First-principles data

formula; system; method; remark; most stable defect charge state with the Fermi energy at the top of the silicon valence band [e]; q at EF = E_CBM of Si [e]
nitrogen vacancy (V_N) in the vicinity of the Si3N4/Si(111) interface; d = 4.2 Å from interface 2 into a-Si3N4, local coordination 3 × Si; HISS; "one site in one model; shallow levels aren't counted; includes a wider rearrangement of the stack"; 1; 0.00